First-principles data

According to N12, GaB5P6 (P3m1) has an electronic DOS in a window of about ±0.4 eV centered on the Fermi energy of 0.092 states/eV per atom.
At the TM level, neutral Hf on the vanadium site in Hf2VPtN (P4/mmm) (supercell of 30 atoms) shows an electronic DOS in a window of about ±0.4 eV centered on the Fermi energy of 0.592 states/eV per atom, a spin polarization ratio near the Fermi energy of -20.28 %, a M_tot per cell of 4.103 μB and a max. atomic spin moment m_s of 0.929 μB.
According to LDA, Sn-site Al (site 3 of 6) in Sn6GeSi5 (Pm) (1 out of 12) has an electronic DOS in a window of about ±0.4 eV centered on the Fermi energy of 0.141 states/eV per atom.
At the optPBE-vdW level, Mg3Sc4Cu (P4/mmm) shows an electronic DOS in a window of about ±0.4 eV centered on the Fermi energy of 1.095 states/eV per atom.
According to OFR2, Ag-site Pt in La6AgGa (C2/m) (1 out of 4) has an electronic DOS in a window of about ±0.4 eV centered on the Fermi energy of 1.175 states/eV per atom.
According to MS-PBEl, a neutral Mo monovacancy in Zr2MoSi2 (P4/mbm) (supercell of 30 atoms) has an electronic DOS in a window of about ±0.4 eV centered on the Fermi energy of 0.412 states/eV per atom.
At the HSE06 level, a neutral C monovacancy (next to 2 Nb, 1 Ti and 3 W) in TiNb2WC2 (Pm) (supercell of 24 atoms) shows an electronic DOS in a window of about ±0.4 eV centered on the Fermi energy of 0.419 states/eV per atom.
At the HSE06 level, Sc5Ni2Bi (I4/mcm) shows an electronic DOS in a window of about ±0.4 eV centered on the Fermi energy of 0.715 states/eV per atom.
According to PBEsol, Ni-site Fe in VRuNiGa (I-4m2) (1 out of 8) has an electronic DOS in a window of about ±0.4 eV centered on the Fermi energy of 0.771 states/eV per atom, a spin polarization ratio near the Fermi energy of 0.15 %, a M_tot per cell of 0.397 μB and a max. atomic spin moment m_s of 0.529 μB.
According to HSE06, Sc4GeAs2Se (P2/m) has an electronic DOS in a window of about ±0.4 eV centered on the Fermi energy of 0.142 states/eV per atom.
According to r²SCAN, Ni-site W in V3Ni (Pm-3n) (1 out of 8) has an electronic DOS in a window of about ±0.4 eV centered on the Fermi energy of 1.151 states/eV per atom.
According to r²SCAN, TiCo2NiSi2 (P21/m) has an electronic DOS in a window of about ±0.4 eV centered on the Fermi energy of 0.608 states/eV per atom.
According to PBEsol, ZrTi2MoGe8 (C222) has an electronic DOS in a window of about ±0.4 eV centered on the Fermi energy of 0.406 states/eV per atom and a ZrTiGe4–TiMoGe4 mixing energy (F222 endmembers as reference) of -7.288 meV per atom.
According to optB88-vdW, NbSiC2 (Pmn21) has an electronic DOS in a window of about ±0.4 eV centered on the Fermi energy of 0.464 states/eV per atom.
According to GAM, YbNiAl (P31m) has an electronic DOS in a window of about ±0.4 eV centered on the Fermi energy of 0.583 states/eV per atom.
At the r²SCAN level, Mn-site Cr in MgMnRh2 (P4/mmm) (1 out of 8) shows an electronic DOS in a window of about ±0.4 eV centered on the Fermi energy of 0.628 states/eV per atom, a spin polarization ratio near the Fermi energy of 1.51 %, a M_tot per cell of 1.041 μB and a max. atomic spin moment m_s of 4.035 μB.
According to LDA, TaWGe (P31m) has an electronic DOS in a window of about ±0.4 eV centered on the Fermi energy of 0.421 states/eV per atom.
At the GFN1-xTB (tight binding) level, a neutral Se monovacancy (site 2 of 2) in Mo3VS6Se2 (Cm) (supercell of 24 atoms) (remark: doubtful: it relaxed to a cell whose proportions differ from the given one's by over 8%) shows an electronic DOS in a window of about ±0.4 eV centered on the Fermi energy of 0.606 states/eV per atom.
According to TM, Mg-site Bi in Ca3MgN (Pm-3m) (1 out of 8) has an electronic DOS in a window of about ±0.4 eV centered on the Fermi energy of 0.671 states/eV per atom.
According to PBEsol, Au4Ag (I4/mmm) has an electronic DOS in a window of about ±0.4 eV centered on the Fermi energy of 0.253 states/eV per atom.
At the HSE06+D3(BJ) level, Hf4TaSe5Te5 (P3m1) (remark: doubtful: the cell's symmetry or starting geometry may have kept it from a lower structure) shows an electronic DOS in a window of about ±0.4 eV centered on the Fermi energy of 0.213 states/eV per atom.
At the r2SCAN+SOC level, W3MoCu2Al10 (P4/mmm) shows an electronic DOS in a window of about ±0.4 eV centered on the Fermi energy of 0.128 states/eV per atom.
At the TASK level, neutral H in an interstitial position in La2Ir4Sn3Ge (P-4m2) (supercell of 30 atoms) shows an electronic DOS in a window of about ±0.4 eV centered on the Fermi energy of 0.407 states/eV per atom.
At the HSE06 level, Zr substituting for Hf (next to 4 C and 2 N) in Hf2NbCN2 (I4mm) (1 in 10) shows an electronic DOS in a window of about ±0.4 eV centered on the Fermi energy of 0.256 states/eV per atom.